Computed values

With rev-vdW-DF2 on r²SCAN+rVV10 geometries, we obtain for one zinc atom on an unsupported 1H-MoSe$_{2}$ monolayer with a pair of selenium vacancies stacked directly above one another in the two faces (remark: not checked against measurements; assumes that the spin changes freely) a barrier to cross the sheet from its landing position of 2.46 eV.